Computed values

We ran r²SCAN on an In atom (neighbours O at 2.11, 2.14, 2.17, 2.26, 2.28 and 2.61 Å; nearest metal In at 3.22 Å; 4.19 Å from the defect) at an O vacancy (charge +1; the missing O was bonded to 4 In; nearest metals In at 2.2 Å, In at 2.2 Å, In at 2.3 Å, In at 2.7 Å and In at 3.8 Å) in a-InGaZnO (In:Ga:Zn = 4:1:1) (remark: not checked against measurements; a learned potential made the glass; it may ionize in a larger cell; this method's Ga and In couplings were 30 to 70% too small in two measured radicals; the isotropic part lacks core polarization; this form is never the stable one in HSE06) and found that its isotropic hyperfine parameter a for In-115 is 205 MHz, its smallest-magnitude principal value of the ¹¹⁵In hyperfine tensor is 204 MHz, its principal ¹¹⁵In hyperfine coupling constant of intermediate magnitude is 204 MHz and its ¹¹⁵In hyperfine coupling tensor principal component (largest in magnitude) is 208 MHz.
When a Si atom (in SiH2; bonded to 2 H, and to O of the surface) of the adsorbed product of the step O-SiH2(NEt2)* + H → O-SiH2* + HNEt2 (earlier: SiH2(NEt2)2 binds at O-H and loses NEt2 as HNEt2) on SiO2(101) (α-cristobalite, single SiOH: 4.9 nm⁻²) (adsorbed at a surface density of 0.61 × 10¹⁴ per cm²) is calculated with HSE06 ΔSCF on r2SCAN+rVV10 geometries (remark: not checked against measurements; the product may have lower forms), the core-level Si 2p3/2 binding-energy shift (relative to Si bonded to 2 H and 2 N in gaseous SiH2(NEt2)2) is 1.53 eV.
We ran transition-state theory on rev-vdW-DF2//r2SCAN+rVV10 on the reaction pyridine → C5H4N* + H* (by C-H scission, with the H going to the surface's N) on clean TiN(100) (at a gas pressure of 10 Pa, in a 1.16 nm² simulation cell) (remark: this method missed its lab check on sticking probabilities; its electronic state is in doubt; the product can fall back, so it assumes a further step that takes 1 s; with estimated vibrations) and found that its log10 of net reaction events per site per second at 150 °C, disregarding competing reactions is -12.7, its log10 of net reaction events per site per second at 250 °C, disregarding competing reactions is -12.8, its log10 of net reaction events per site per second at 350 °C, disregarding competing reactions is -12.8 and its log10 of net reaction events per site per second at 450 °C, disregarding competing reactions is -12.7.
When substitutional vanadium on the carbon site in beta-carborundum (charge state +3, off-site V (interstitial–vacancy-like), free-carrier scattering neglected, defect concentration 1×10²⁰ cm⁻³, 300 K, RTA) is calculated with HSE06 (partly with r2SCAN force constants) + T-matrix and Boltzmann transport (remark: the same calculation in r2SCAN missed its lab check on dopants that give free carriers; the defect's scattering is probably a little low; may not be converged in the phonon mesh), the upper cutoff frequency for 50% of the cumulative phonon thermal conductivity is 1.9 THz and the mean free path below which phonons carry 50% of the heat is 3900 nm.
We ran scalar-relativistic CCSD(T) on the Sc–Sn pair (neutral atoms, isolated) (lowest-energy state found, zero impact parameter, as a function of c.m. collision energy) (remark: not checked against measurements) and found that its apsis of the collision at 1000 eV is 0.606 angstrom and its apsis of the collision at 3000 eV is 0.4157 angstrom.
When H2O adsorbed on a full inhibitor layer of bis(dimethylamino)dimethylsilane (bound by SiMe2(NMe2)2 + H* → SiC4H12N* + C2H7N; 3.1 per nm²) on amorphous Ta2O5 surface with an OH density of 4.7 nm⁻² (at a gas pressure of 10 Pa, in a 1.27 nm² simulation cell) is calculated with transition-state theory on rev-vdW-DF2//r2SCAN+rVV10 (remark: r2SCAN+rVV10 missed its lab check on layers' densities and losses; one patch of a glass that a learned potential made; the slab has a lower form), the common logarithm of the fraction of sites occupied by the intact molecule at equilibrium at 250 °C, disregarding reactions is -7.0.
We ran PBE0-D3(BJ)//ωB97X-D3(BJ) on an intermediate of the gas-phase reaction Hf(N(CH3)2)3Cp + HOSiH2OSiH2OH → Hf(OSiH2OSiH2OH)(N(CH3)2)3 + CpH (singlet, whose only reacting bonds are the old H-O and the new Hf-O and the new H-C, off the path; path: proton relay through the neighboring OH; second reactant: a molecular model of a pair of neighbouring silanols; surface modeled: silica) (remark: not checked against measurements) and found that its ΔH(298 K) relative to separated reactants is -75.3 kJ/mol.
When (diisopropylamino)silane adsorbed on a full inhibitor layer of aniline (bound by aniline → C6H6N* + ½ H2; 2.6 per nm²), less one molecule per cell, on clean Mo(110) surface (1.54 nm² supercell) is calculated with r2SCAN+rVV10 (remark: not checked against measurements), the molecular adsorption energy, E(surface + molecule) − E(surface) − E(molecule) is -3.58 eV.